We ran DFT-PBE on the neutral point defect H_i in Hf2Si [I4/mcm, no. 140] (24-atom supercell) and found that its density of states within about 0.4 eV of the Fermi level is 0.389 states/eV per atom. When the (11-20) surface plane of ZrMgN2 [R-3m, no. 166] (4.8 Å slab) is calculated with DFT-HSE06, the computed band gap is 0.8 eV. When Al substituting for Ge in GeSi3 [R3m] (1 in 7) is calculated with DFT-PBEsol (remark: doubtful: it includes the strain energy of another functional's geometry), the substitution energy is 0.9 eV. We ran PET-MAD-S 1.6+D3(BJ) (machine-learned potential) on In2Ga2Se3Te [Pm] and found that its shear modulus (Hill average) is 15.92 GPa, its Young's modulus (Hill average) is 39.80 GPa and its Poisson's ratio (Hill average) is 0.250. We ran revPBE on the (001) surface plane of VO2(R) (4.1 Å slab) and found that its density of states within about 0.2 eV of the Fermi level is 0.634 states/eV per atom. We ran DFT-HSE06 on a sheet of rhombohedral Sb2Te3 (layer count 2) and found that its computed smallest direct gap is 0.724 eV. When the (11-20) surface plane of Li2F [P-3m1, no. 164] (4.3 Å slab) is calculated with DFT-PBE, the mean distance to the nearest neighbour is 1.841 Å, the distance between the film's outermost nuclei is 2.858 Å and the shortest distance between two atoms is 1.819 Å. We ran DFT-PBEsol on the point defect N_O (3-fold site) in Nb2LiNaO6 [R3, no. 146] (doped with 16.7% nitrogen) and found that its computed widest gap near the Fermi level is 1.255 eV and its computed gap between filled and empty levels is 0.000 eV. We ran HSE06@PBE on the (110) surface plane of zincblende SiGe [F-43m, no. 216] (hydrogen-terminated film, 15.9 Å thick) and found that its electron affinity is 3.3 eV. We ran PBE+D3 on the (110) surface plane of AgZn2Sr [P4/mmm, no. 123] (7.3 Å slab) and found that its density of states within about 0.2 eV of the Fermi level is 0.571 states/eV per atom. When the (11-20) surface plane of Al2O3 [R-3, no. 148] (9.6 Å slab) is calculated with rSCAN, the ionization potential is 7.7 eV. When Sn2GeSi [Cm, no. 8] is calculated with DFT (LDA), the density of states within about 0.2 eV of the Fermi level is 0.371 states/eV per atom and the mean Fermi velocity is 9.314 10⁵ m/s. When a sheet of WSeTe is calculated with DFT-r2SCAN (remark: doubtful), the electron affinity is 4.1 eV. Experimentally, Al0.25Ga0.75N (alloy, amorphous) has an optical gap of 4.1 eV (film, from transmission cutoff near 300 nm, UV-visible transmission). We ran HSE06@PBE on a neutral Al-on-Ga antisite (site 3 of 3) in Ga3AlN4 [P3m1] (32-atom cell) and found that its computed widest gap near the Fermi level is 4.001 eV and its computed gap between filled and empty levels is 4.001 eV. When Fe9CoPt2 [P2/m] is calculated with MACE-MPA-0 (machine-learned potential), the formation energy is 0.0 eV per atom. We ran vdW-DF-C09 on the (110) surface plane of fcc Pd (5.5 Å slab) and found that its density of states within about 0.2 eV of the Fermi level is 2.232 states/eV per atom.